amorphous mixed oxide of indium, gallium and zinc in the atomic proportions 2:1:1, O atom (bonded to 1 In, 1 Ga and 2 Zn; to 1 In, 1 Ga and 1 Zn without the defect; 2.65 Å from the defect) at an O vacancy with one H 2.2 Å away (charge -1; as H on metal; the missing O was bonded to 1 In and 2 Ga; the metals nearest to the vacant site are Ga at 1.0 Å, Ga at 1.8 Å, In at 2.7 Å, In at 3.0 Å and Zn at 3.4 Å)
functional: r²SCAN
remark: such values missed their lab check; a learned potential made the glass; metals trap two of the electrons, and in HSE06 such forms are almost never as stable as charge +1
¹⁷O quadrupole coupling C_Q (eQV_zz/h): 2.66 MHz
electric-field-gradient (EFG) asymmetry η: 0.33

gaseous Ir(PF3)3, name: tris(trifluorophosphine)iridium
functional: G0W0@ωB97X-D3(BJ)//ωB97X-D3(BJ)
remark: not checked against measurements
ionisation energy of occupied level 13, counted from the highest, degenerate levels grouped: 16.5 eV
ionisation energy of occupied level 14, counted from the highest, degenerate levels grouped: 17.6 eV
ionisation energy of occupied level 15, counted from the highest, degenerate levels grouped: 18.8 eV
ionisation energy of occupied level 16, counted from the highest, degenerate levels grouped: 19.5 eV
ionisation energy of occupied level 17, counted from the highest, degenerate levels grouped: 19.6 eV
ionisation energy of occupied level 18, counted from the highest, degenerate levels grouped: 22.8 eV

Al(CH₃)I adsorbed on Al/Cu-terminated θ-CuAl₂(101)
functional: r2SCAN+rVV10//rev-vdW-DF2
remark: the same calculation in rev-vdW-DF2 missed its lab check
energy of formation from Al(s), CH₄(g), HI(g) and H₂(g): -1.53 eV

intermediate formed during In–N scission of the InN model cluster In(OH)₂(H₂O)-NHIn(OH)₂(H₂O) by aqueous HF, 3 further explicit waters, etchant at 1 mol/L, a path on which the metal first binds the new group; at this point: with the bond whole and a new group other than water on the metal
functional: B3LYP-D4/C-PCM
new bond–leaving group bond angle: 174 °

reaction Ru(tmm)(CO)3* → Ru(CH2C(CH)CH2)(CO)3* + H* on Ru(10-15) precovered with 8.9 CO per nm², 1.69 nm² cell, tmm: trimethylenemethane
functional: harmonic transition-state theory on rev-vdW-DF2
remark: this method missed its lab check on clean surfaces' barriers; an adsorbed state may be short-lived; may be too fast, as any rise to the separated fragments isn't counted
log₁₀ of the forward rate constant k_f (s⁻¹) at 200 °C: 3.3
log₁₀ of the forward rate constant k_f (s⁻¹) at 300 °C: 5.0
log₁₀ of the forward rate constant k_f (s⁻¹) at 400 °C: 6.2

amorphous In-Ga-Zn oxide (In:Ga:Zn = 2:3:1), O atom (bonded to 2 Ga and 1 Zn; 3.91 Å from the defect) at interstitial H (charge +1; as a hydroxyl; nearest metals Zn at 2.5 Å, Ga at 2.6 Å, In at 2.6 Å, In at 2.7 Å and In at 2.7 Å)
functional: HSE06 on r2SCAN geometries
remark: such values missed their lab check; a learned potential made the glass
¹⁷O quadrupole coupling C_Q (eQV_zz/h): 5.41 MHz

amorphous InGaO_x (In/Ga = 1/1), O atom (bonded to 2 In and 1 Ga at 1.86 to 2.19 Å), defect-free, quenched sample 6
functional: r²SCAN
remark: such values missed their lab check; a learned potential made the glass
¹⁷O quadrupole coupling C_Q (eQV_zz/h): 3.88 MHz
electric-field-gradient (EFG) asymmetry η: 0.22

surface-fluorinated monoclinic HfO₂(001) bearing 7.6 bridging fluorine atoms per square nanometer, Mo atom (in F5Mo; bonded to 5 F, and to O of the surface) of reacted MoF6 (split into F5Mo (on Hf and O) and F (on Hf)), coverage 0.95 per nm²
functional: PBEsol ΔSCF on r2SCAN+rVV10 geometries
remark: its lab check passed, but had no case like this; one of several forms of this termination; the surface is metastable, as it has a lower form; its calibration, in a metal, may not carry over; other products may be lower; less sure, as electrons probably drifted into a level that the hole pulls down; functionals disagree widely; less sure for a transition metal in a compound
Mo 3d5/2 core ionization energy (relative to the vacuum level of the surface with no adsorbate, calibrated using one experimental peak): 240.20 eV

amorphous In-Ga oxide (In:Ga = 2:1), O atom (bonded to 2 In and 1 Ga; 3.01 Å from the defect) at an O vacancy holding one H (charge +1; as H on metal; the missing O was bonded to 2 In and 2 Ga; nearest metals Ga at 1.8 Å, Ga at 2.6 Å, In at 2.7 Å, Ga at 3.5 Å and Ga at 3.5 Å)
functional: r²SCAN
remark: such values missed their lab check; a learned potential made the glass; includes a lasting rearrangement of the glass
¹⁷O quadrupole coupling C_Q (eQV_zz/h): 5.88 MHz
electric-field-gradient (EFG) asymmetry η: 0.52

zinc-blende SiGe (space group F-43m), vacancy of Ge next to a vacancy of Si, an ordered alloy, charge +1, spin 1/2, about Cs symmetry, nucleus: Si with 4 Ge at 2.40 Å, 11.8 Å from the atom with the most spin
functional: r2SCAN on HSE06 geometries
remark: rough, as it's sensitive to the k-mesh; the isotropic part lacks core polarization
isotropic part of the ²⁹Si hyperfine tensor: -12.4 MHz
anisotropic part b of the silicon-29 hyperfine interaction (where A∥ = a + 2b): -1.12 MHz

amorphous mixed oxide of indium, gallium and zinc in the atomic proportions 3:2:1, Ga atom (neighbours O at 1.83, 1.83 and 1.84 Å; H at 1.57 Å; nearest metal Ga at 2.96 Å; 1.57 Å from the defect) at interstitial H (charge -1; as H on metal; nearest metals Ga at 1.6 Å, Zn at 1.8 Å, Ga at 2.9 Å, Ga at 3.2 Å and In at 3.4 Å)
functional: LAK on r2SCAN geometries
remark: such values missed their lab check; a learned potential made the glass; usually not the lowest form at this charge
C_Q (e²qQ/h) of ⁷¹Ga: -11.9 MHz
electric-field-gradient (EFG) asymmetry η: 0.76

diamond (C), Al_C-V_C complex, charge -2, spin 1/2, about C2h symmetry, nucleus: C with 4 C at 1.52 to 1.55 Å, 1.52 Å from the atom with the most spin, mean of 4 alike
functional: r2SCAN on HSE06 geometries
remark: in a test radical the isotropic part was over 25% off the all-electron value
¹³C Fermi contact term a: -6.94 MHz
axial component b of the carbon-13 hyperfine tensor (A∥ = a + 2b): 0.48 MHz

MeCpH adsorbed on Rh(100), MeCpH: 1-methylcyclopentadiene
functional: optB88-vdW//rev-vdW-DF2
remark: the same calculation in rev-vdW-DF2 missed its lab check
E_ads (negative if bound): -2.55 eV
formation energy with CH₄(g) and H₂(g) as reference states: 3.89 eV

additional B atom in a-W₂N, mean over cells, without zero-point energy
functional: RPBE on rescaled r2SCAN geometries
remark: not checked against measurements; a cell of the glass isn't fully settled; the settled glass's own saddles weren't calculated, which makes the barrier unsure; for H in metallic glasses such barriers are mostly above the measured ones; a learned potential made the glass
activation energy for B permeation per atom, with respect to α-rhombohedral B: 1.46 eV

proton sitting on O at the 180° domain wall parallel to (110) in the polar orthorhombic Pca2₁ phase of Hf₀.₅Zr₀.₅O₂, with the tetragonal pattern reversed and the polar layers in register, cations ordered in planes that alternate along c, charge +1, defect at (0.25, 0.75, 0.25) of the non-polar parent's cell, 3-fold O site, one defect per 74 Å² of wall
functional: LDA on r2SCAN+rVV10 geometries
remark: not checked against measurements; uncorrected for its images' field, which can attract the wall
trapping energy of the defect at the domain wall, positive if attractive: 0.153 eV
energy difference between the two domains (absolute value): 0.000 eV

4H-SiC (space group P63mc), Rh on C's site, 4H polytype, quasi-cubic (k) C site, charge -1, Rh relaxed off the site, no free-carrier scattering, 1e20 defects/cm³
functional: HSE06 (partly with r2SCAN force constants) + T-matrix and Boltzmann transport
remark: the same calculation in r2SCAN missed its lab check on dopants that give free carriers; the defect's scattering is probably a little low; from a small supercell, whose images affect the defect strongly
mean phonon scattering rate at 2 THz due solely to defect-induced IFC changes: 0.19 ns⁻¹
mean phonon scattering rate at 3 THz due solely to defect-induced IFC changes: 1.1 ns⁻¹
mean phonon scattering rate at 4 THz due solely to defect-induced IFC changes: 4.1 ns⁻¹
mean phonon scattering rate at 6 THz due solely to defect-induced IFC changes: 37 ns⁻¹
mean phonon scattering rate at 8 THz due solely to defect-induced IFC changes: 140 ns⁻¹
mean phonon scattering rate at 12 THz due solely to defect-induced IFC changes: 110 ns⁻¹

TiO₂:Sc (rutile, 2 Sc_Ti + 1 V_O in 8 f.u.), lowest arrangement found, (101) film clamped to the lattice of RuO2, space group P1, the ideal rutile cell's axes
functional: r2SCAN+rVV10
remark: not checked against measurements; the film keeps a shear from its dopants' order
a-axis lattice constant: 4.617 Å
lattice parameter b: 4.469 Å
cell parameter along the c axis: 3.080 Å

pristine (111) facet of Ir, ordered monolayer of the amine C12H27N (R-NH2 → RNH2*, R = dodecyl), 4.49 molecules per nm², 2 per cell
functional: optB88-vdW on rev-vdW-DF2 geometries
remark: not checked against measurements; a thicker slab probably binds a little more strongly
monolayer formation energy per molecule from the uncoated substrate and the vapor (negative values favorable): -2.38 eV

hexagonal La2O3 (space group P-3m1), C on La's site, net spin 0 μB at charge -1 and 1 μB at charge -2, in a metastable form at charge -1
functional: HISS
remark: it has rearranged away from the named sites; one charge is never the lowest (negative U); the same atoms are lower as another defect; such values missed their lab check
E_opt (vertical), electron photoionization to the conduction band from charge -2: 2.40 eV

diamond-structure Ge (Fd-3m) in which Mg replaces 0.781% of the atoms (N_Mg = 3.4×10²⁰ cm⁻³), periodic array of neutral dopants, at the undoped r2SCAN lattice, no spin-orbit coupling, conduction band edge taken at L
functional: TASK on r2SCAN geometries
remark: not checked against measurements
VBM position above E_F in the charged, jellium-compensated undoped cell with the same hole count: 0.360 eV

Co-for-Si substitutional defect at the coincidence heterointerface between C54 TiSi₂(001) and Si-terminated 3C-SiC(111), one solute atom per 0.59 nm², matched at 3:7 surface cells, rotated by 10.7°, SiC strained by 1.6% and 1%, with a the shortest axis and c the longest
functional: GGA-PBEsol
remark: the same calculation in r2SCAN missed its lab check; an idealized interface, with no sites tried inside the SiC; includes a transfer of charge that parted faces wouldn't have
Rice-Wang change in work of separation per solute atom, solute on the SiC fracture surface (negative if embrittling): 2.36 eV

gas-phase protolysis Ru(MeCp)2 + N2H4 → Ru(NH2NH)(MeCp) + MeCpH, MeCpH: 1-methylcyclopentadiene
functional: r2SCAN-D4//ωB97X-D3(BJ)
remark: the same calculation in ωB97M-V missed its lab check on transition metals' reaction enthalpies
enthalpy of reaction at 298 K: 216.1 kJ/mol

amorphous GaZnO_x (Ga/Zn = 5/1), Ga atom (bonded to 4 O; 2.47 Å from the defect) at interstitial H (charge -1; as a hydroxyl; nearest metals Ga at 2.4 Å, Ga at 2.5 Å, Ga at 2.6 Å, Ga at 2.6 Å and Ga at 2.9 Å)
functional: r²SCAN
remark: such values missed their lab check; a learned potential made the glass; metals trap two of the electrons; includes a lasting rearrangement of the glass
C_Q (e²qQ/h) of ⁷¹Ga: -30.5 MHz
electric-field-gradient (EFG) asymmetry η: 0.40

solid Zn3(C5H12N3)3(Et)3 (C5H12N3 has SMILES CN(C)C(=[N-])N(C)C), molecular crystal, space group P-1, 2 formula units per primitive cell
functional: rev-vdW-DF2
average Zn-N bond distance: 1.993 Å
average Zn-C bond distance: 1.985 Å
minimum intermolecular H–H distance: 2.14 Å
shortest non-bonded C...H distance between molecules: 2.73 Å
minimum intermolecular C–C distance: 3.32 Å
shortest non-bonded Zn...C distance between molecules: 3.78 Å